1. one adsorbed Pt atom on a (111)-oriented Rh substrate compressed by 3% along both in-plane directions: transition-state theory on PBEsol (remark: not checked against measurements) site-to-site jump frequency per path along the easiest direction at 25 °C 1e+09 s⁻¹, site-to-site jump frequency per path along the easiest direction at 100 °C 4.4e+09 s⁻¹, site-to-site jump frequency per path along the easiest direction at 250 °C 2.4e+10 s⁻¹, site-to-site jump frequency per path along the easiest direction at 400 °C 6e+10 s⁻¹
2. amorphous multicomponent oxide with In, Ga and Zn cations in a mole ratio of 1:1:2, O atom (of a hydroxyl; neighbours Zn at 1.90 Å (which has 4 O), Zn at 2.06 Å (4 O), In at 2.32 Å (6 O); H at 1.008 Å; 1.01 Å from the defect) at interstitial H (charge +1; as a hydroxyl; nearest metals Zn at 2.4 Å, Zn at 2.6 Å, Zn at 2.8 Å, Ga at 2.9 Å and In at 3.0 Å): r2SCAN (remark: not checked against measurements; a learned potential made the glass; includes a lasting rearrangement of the glass; without the cell's charged background, about 0.2 eV higher per unit of positive charge; with the core hole its sign may differ) initial-state oxygen 1s core-electron binding energy minus its mean value in the film without defects 0.85 eV, O 1s BE shift (initial state only, same atom, defective minus pristine) 1.75 eV
3. bare W(110) substrate, ordered monolayer of C6H6O (R-OH → RO* + ½ H2, R = phenyl), packing density 4.72 molecules/nm², 2 per supercell: rev-vdW-DF2 (remark: this kind of calculation missed its lab check; a ring has leant over, and binds through its carbons) molecular layer thickness, taken as the vertical distance from the uncoated surface's top atom to the layer's top atom, H not counted 4.3 Å
4. 4H-SiC (P63mc), vanadium (V, which isn't a vacancy) on Si's site, in its lowest form at each charge: r2SCAN (remark: not checked against measurements) relaxation volume of the defect with charge 0 3.8 Å3, biaxial strain coefficient of the formation energy, (001) plane, tensile strain positive, charge state q = 0 -122 meV/%, strain derivative of the defect formation energy for uniaxial stress along [100] (tensile strain positive), charge state 0, minimum over defect orientations -55 meV/%, maximum ∂E_form/∂ε over orientations, uniaxial tension along [100] with lateral relaxation, charge state 0 -36 meV/%
5. Ti2N (P42/mnm), Cl hopping between interstitial positions, Cl on the N site with that atom kicked out in the ground state, along the fastest diffusion direction, [001], at 1 bar Cl2, assuming a dilute solution and no compound formation: PBEsol + harmonic transition-state theory on rescaled r2SCAN geometries and vibrations (remark: not checked against measurements; the lowest interstitial has a host atom off its site, which may take a high barrier to reach; in the undisturbed crystal it would dissolve less, bind to vacancies more strongly and perhaps move faster; one saddle of the network is mostly a move of host atoms, with an assumed prefactor; reaching this path from the most stable site may cost more) log10 permeability in atoms/(m·s) at 100 °C -5.8, log10 permeability in atoms/(m·s) at 400 °C 4.4, log10 permeability in atoms/(m·s) at 800 °C 9.1
6. α-cristobalite SiO2(101) with 4.9 single silanols per nm², band of the torsion of OH bonded to Si (one mode per cell) at the reacting site after the step O-HfBr3* + NH3 → O-HfBr2(NH2)* + HBr (earlier: HfBr4 binds at O-H and loses Br as HBr), 1.6 nm² cell: HSE06-D3(BJ) (remark: not checked against measurements; the product may have lower forms) per-cell infrared absorption intensity for light polarized normal to the surface 0.1 km/mol
7. cubic diamond (C), substitutional Be neighboring substitutional Sn (Be_C–Sn_C), charge -1, spin 1/2, about C3v symmetry, nucleus: Be with 6 C at 1.62 to 2.06 Å and 1 Sn at 1.96 Å, part of the defect and with the most spin: DD-PBE0 on HSE06 geometries ⁹Be Fermi contact parameter -38.3 MHz, ⁹Be anisotropic hyperfine parameter b (A∥ = a + 2b) -4.21 MHz, ⁹Be quadrupole coupling constant 1.67 MHz, spin-up minus spin-down electron count in the atom's Voronoi cell 0.217 electrons
8. amorphous multicomponent oxide with In, Ga and Zn cations in a mole ratio of 1:3:6, O atom (bonded to 1 Ga and 3 Zn; 2.52 Å from the defect) at an O vacancy with one H 4.2 Å away (charge -1; as H on metal; the missing O was bonded to 1 Ga and 3 Zn; the metals nearest to the vacant site are Zn at 1.4 Å, Zn at 1.4 Å, Zn at 1.6 Å, Zn at 3.4 Å and Zn at 3.4 Å): HSE06 on r2SCAN geometries (remark: such values missed their lab check; a learned potential made the glass; metals trap two of the electrons, and in HSE06 such forms are almost never as stable as charge +1; the sign means little, as η is near 1) ¹⁷O quadrupole coupling constant (C_Q) 3.42 MHz
9. wz-AlN with a cation-site Sb concentration of 8.33%, zero stress, single Al44Sb4N48 SQS, lowest-energy unconstrained switching path found, 48 f.u. reversed: HSE06 on r2SCAN+rVV10 geometries (remark: the saddle is unconfirmed) calculated band gap (at the transition state) 1.51 eV
10. AlN(10-10) terminated by Al–NH2 and N–H groups (one per surface Al and N, respectively), reaction N-H* + Ti(NMe2)4 → N-Ti(NMe2)3* + HNMe2 (first ligand exchange), simulation box cross-sectional area: 0.93 nm2: transition-state theory on HSE06-D3(BJ)//r2SCAN+rVV10 (remark: r2SCAN+rVV10 missed its lab check on barriers; other bonds change too; the products lie above the transition state) log10 of the rate constant (s⁻¹) for reaction from the adsorbed state at 100 °C 3.8, log10 of the rate constant (s⁻¹) for reaction from the adsorbed state at 200 °C 5.5, log10 of the rate constant (s⁻¹) for reaction from the adsorbed state at 300 °C 6.5, log10 of the rate constant (s⁻¹) for reaction from the adsorbed state at 400 °C 7.2
11. pristine α-Al2O3(1-102), ordered monolayer of the carboxylic acid C5H10O2 (R-COOH → RCOO* + H*, R = butyl, H* on a surface anion): BEEF-vdW on rev-vdW-DF2 geometries (remark: this kind of calculation missed its lab check) energetically most favourable coverage on a per-molecule basis, of 2.74 and 4.11 4.11 molecules/nm²
12. amorphous multicomponent oxide with In, Ga and Zn cations in a mole ratio of 5:1:6, O atom (bonded to 1 Ga and 2 Zn; 3.63 Å from the defect) at interstitial H (charge -1; as a hydroxyl; nearest metals Zn at 2.4 Å, Zn at 2.4 Å, In at 2.6 Å, In at 2.7 Å and Ga at 3.1 Å): LAK on r2SCAN geometries (remark: such values missed their lab check; a learned potential made the glass; it may ionize in a larger cell; metals trap two of the electrons, and in HSE06 such forms are almost never as stable as charge +1) ¹⁷O quadrupole coupling constant (C_Q) 4.06 MHz
13. reaction Ru(tmm)(CO)3* → Ru(CO)3* + tmm* on Al/Ru-terminated RuAl(110), tmm: trimethylenemethane: rev-vdW-DF2 (remark: this method missed its lab check; DFT didn't follow the whole path) energy of the activated complex relative to the reactant in the gas phase -2.87 eV
14. chlorinated m-HfO2(-111) with 9.2 Cl/nm², reaction Hf(NH2)* + 3 Cl* → Hf vacancy + HfCl3(NH2)(g) at a top Hf atom (originally bonded to 4 O and 3 Cl), periodic surface cell, 1.31 nm² in area: HSE06-D3(BJ)//r2SCAN+rVV10 (remark: not checked against measurements; a state may be metastable; includes the strain of a crowded layer; may include a rearrangement of the surface) E_des of the etch product 2.54 eV
15. Si (Fd-3m), interstitial F at the 90° Shockley partial, Burgers vector 1/6⟨112⟩, line along ⟨110⟩, glide plane (111), core structure: glide set, with the single-period reconstruction, one defect per 15.4 Å of line: r2SCAN (remark: not checked against measurements) ε(+1/-1) − E_VBM,bulk at the core 0.47 eV, Fermi level above the bulk VBM at which the defect in the bulk changes between charge states +1 and -1 0.56 eV
16. InGaZnO4:Pb (R3m, 25% substitution on the Ga site, [Pb] = 3.1×10²¹ cm⁻³), layered Ga/Zn ordering, periodically repeated neutral impurities, r2SCAN lattice of the pure host crystal, spin-orbit coupling not included: HSE06 on r2SCAN geometries (remark: not checked against measurements; its carriers are neither clearly free nor bound; the conduction band edge is ill-defined) energy shift upon doping of the lowest majority-spin level of the split conduction band minimum -1.679 eV, spectral weight of the lowest CBM-derived majority-spin level 66 %, change in energy on doping of the second-lowest component of the split majority-spin conduction band edge 1.316 eV, majority-spin spectral weight of the second-lowest split conduction-band-edge level 32 %
17. hydrogen-passivated Ge(100)-2×1 surface with a single H on every dimer atom, O atom (in HO3; bonded to 2 O) of reacted O3 (turned into HO3 (with H from the slab, on Ge)), surface coverage 0.78 nm⁻²: r2SCAN ΔSCF on r2SCAN+rVV10 geometries (remark: not checked against measurements; other products may be lower; less sure, as electrons probably drifted into a level that the hole pulls down) O 1s CLS vs. O bonded to 2 O in gas-phase O3 -8.66 eV, screening contribution to the O 1s CLS vs. O bonded to 2 O in gas-phase O3 -3.45 eV
18. cassiterite (SnO2), Mn substitutional on Sn (Mn_Sn), charge 0, spin 3/2, about D2h symmetry, nucleus: O with 1 Mn at 1.96 Å and 2 Sn at 2.09 Å, 1.96 Å from the atom with the most spin, mean of 2 alike: PBEsol on HSE06 geometries isotropic ¹⁷O hyperfine constant A_iso 0.97 MHz, ¹⁷O anisotropic HFCC A_aniso (A∥ = A_iso + 2A_aniso) 2.35 MHz, nuclear quadrupole coupling constant of ¹⁷O 6.95 MHz, spin-up minus spin-down electron count in the atom's Voronoi cell 0.020 electrons
19. gaseous Ni(OH)(dmap), name: (1-dimethylamino-2-propoxo)(hydroxo)nickel: ωB97X-D3(BJ) Ni–O interatomic distance (central atom to ligand) 1.797 Å, d(Ni–N) 2.072 Å, narrowest N–Ni–O angle 88 °, largest ∠N–Ni–O 99 °, O–Ni–O angle 172 °
20. Ga-Zn-O in the amorphous phase (Ga:Zn at. ratio 2:1), Ga atom (bonded to 4 O; 3.49 Å from the defect) at an O vacancy (charge +2; the missing O was bonded to 2 Ga and 1 Zn; nearest metals Ga at 1.9 Å, Ga at 2.2 Å, Zn at 2.5 Å, Ga at 3.4 Å and Ga at 3.5 Å): r2SCAN (remark: not checked against measurements; a learned potential made the glass; without the cell's charged background, about 0.2 eV higher per unit of positive charge; with the core hole its sign may differ) initial-state gallium 1s core-electron binding energy minus its mean value in the film without defects -0.18 eV, Ga 1s BE shift (initial state only, same atom, defective minus pristine) 0.18 eV
21. Hf on Si's site near the interface of monoclinic HfO2(001) on amorphous SiO2, 0.9 Å into the amorphous SiO2 from interface 2, at a site bonded to 4 O: HSE06 (remark: one site in one model; one charge is only metastable; this method missed its lab check) vertical -2→-1 transition level above the VBM of monoclinic HfO2 5.27 eV, energy gained by relaxing the defect in charge state -1 from the geometry of charge state -2 0.99 eV, total mass-weighted displacement, -1/-2 3.6 amu^½ Å
22. wurtzite-structured Zn0.67Mg0.33O(0001) thin film with nitrogen-terminated WN(0001) top and bottom electrodes shorted together, 8 cation layers thick, ordered alloy with zigzag minority-cation chains, NiAs-type WN strained to match the film, abrupt interfaces, single domain: LDA on r2SCAN+rVV10 geometries (remark: the same calculation in r2SCAN+rVV10 missed its lab check; an electrode reconstructed; carriers spilled into the film in r2SCAN+rVV10, so barriers and fields reflect a pinned band edge, not the interface; includes any change in the interface's bonding) ΔΦ_B for electrons (P away from electrode − P toward electrode) 0.55 eV
23. KNbO3(001) thin-film capacitor (polar tetragonal P4mm phase) with Ru-terminated RuAl(001) electrodes at zero bias (short circuit), 16-cation-plane film, NbO2-terminated at the bottom and KO-terminated at the top, RuAl (CsCl type) strained to the film in-plane lattice, sharp interfaces, single domain: LDA on r2SCAN+rVV10 geometries (remark: not checked against measurements; the electrode is strained by up to 5.8%; sensitive to the k-mesh; carriers spilled into the film in r2SCAN+rVV10, so barriers and fields reflect a pinned band edge, not the interface; such voltages were far off in lab checks, mostly with the wrong sign) built-in voltage V_bi (top minus bottom electron barrier, D = 0) -0.13 V
24. gaseous Ti(NCO)(NMe2)3, name: tris(dimethylamido)(isocyanato)titanium: ωB97M-V//ωB97X-D3(BJ) weight of Ti-centered 3d orbitals in the relaxed anion's excess-electron orbital 90 %, weight of C-centered 2p orbitals in the relaxed anion's excess-electron orbital 4 %, RMS radius of the excess-electron orbital in the relaxed anion 1.3 Å
25. V_In defect in the vicinity of the interface between Al2O3 and the As-terminated (001) surface of In0.5Ga0.5As, 5.4 Å deep in In0.5Ga0.5As at the lower interface 2, As-terminated In0.5Ga0.5As(001)/Al2O3, 4 As neighbours: HSE06 (remark: one site in one model; this method missed its lab check) effective correlation energy U (negative for negative-U behavior), charge state -1 1.00 eV, effective correlation energy U (negative for negative-U behavior), charge state -2 -0.35 eV
26. Fe (Im-3m), cleavage along a (100) plane doped with As at Fe sites, 3.22 As atoms/nm² (1 per 4 primitive surface cells), charge-neutral supercell, cleaved between atomic layers 1.39 Å apart: RPBE on rescaled PBEsol geometries (remark: not checked against measurements) Griffith work of fracture after relaxation (both fracture surfaces together) 3.62 J/m^2
27. amorphous multicomponent oxide with In, Ga and Zn cations in a mole ratio of 2:3:1, Ga atom (bonded to 5 O; 3.62 Å from the defect) (the lower in coupling of 2 such) at an O vacancy (charge 0; the missing O was bonded to 1 In and 2 Ga; nearest metals In at 1.3 Å, Ga at 1.8 Å, Ga at 2.4 Å, In at 3.3 Å and Zn at 3.5 Å): r2SCAN (remark: such values missed their lab check; a learned potential made the glass) ⁷¹Ga quadrupole coupling constant (C_Q) -10.7 MHz, η_Q 0.72
28. reaction MoCp(CO)(NO)* → Mo(CO)(NO)* + (Cp)* on Mo(111): RPBE//rev-vdW-DF2 (remark: this method puts whole depositions too far uphill) reaction energy at infinite separation of the adsorbed species -0.06 eV
29. clean TiN(100) surface, ordered monolayer of the thiol C12H23F3S (R-SH → RS* + ½ H2, R = 12,12,12-trifluorododecyl), packing density 3.74 molecules/nm², 1 per supercell: rev-vdW-DF2 (remark: this kind of calculation missed its lab check; such tilts were far too large) angle between the chain axis and the surface normal 53 °
30. homogeneous gas-phase step Cu(Me-amd) + H ⟶ Cu(CH3NC(CH3)NCH2) + H2, with Me-amd = N,N'-dimethylacetamidinate, Me-amd: N,N'-dimethylacetamidinate: PBE0-D3(BJ)//ωB97X-D3(BJ) (remark: the same calculation in ωB97M-V missed its lab check on transition metals' reaction enthalpies) Δ_rH(298 K) -103.7 kJ mol⁻¹
31. ferroelectric LiNbO3 (R3c), interstitial Ag: G₀W₀@r2SCAN + r2SCAN relaxation energies (remark: a lower state may be missing; less sure for a partly filled d or f shell; an unsure finite-size correction; a charge may not be stable; the host's gap is unsure; the guest may have taken a host atom's site; not converged with the cell's size; not checked against measurements) trap level E_t − E_v (+5/+4) 0.94 eV
32. amorphous InGaZnO4 quenched at 270 K/ps, metal atom (of those within 4 Å) whose 1s level changes most at interstitial H (charge +1): r2SCAN (remark: such values missed their lab check; a learned potential made the glass; some sites include a lasting rearrangement of the glass) ⁶⁷Zn nuclear quadrupole coupling constant C_Q (mean absolute value, 13 sites with Zn in that position) 33.5 MHz, lower end of the range of ⁶⁷Zn C_Q magnitudes across 13 sites occupied by zinc 16.1 MHz, maximum magnitude of the ⁶⁷Zn quadrupolar coupling constant C_Q over 13 sites where that atom is Zn 52.2 MHz, SD (1σ) of abs(C_Q) for ⁶⁷Zn over 13 Zn sites 12.2 MHz, mean ⁶⁷Zn abs(C_Q), 8 sites bonded to 4 O 28.2 MHz